DFT results

Within ωB97X-D3(BJ), the reactant-side complex in the gas-phase protolytic ligand exchange NbI₅ + (CH₃)₂NNH₂ → Nb(CH₃N(CH₃)NH)I4 + HI (in the singlet electronic state) is found to have a scissile Nb–I bond distance of 2.69 Å, a MBO of the Nb–I bond that breaks in the reaction of 1.17, a scissile H–N bond distance of 1.02 Å, a MBO of the H–N bond that breaks in the reaction of 0.91, a Nb-N internuclear distance for the bond formed in going from reactants to products of 2.22 Å and a niobium-nitrogen bond order from Mayer analysis for the bond that the reaction forms of 0.91.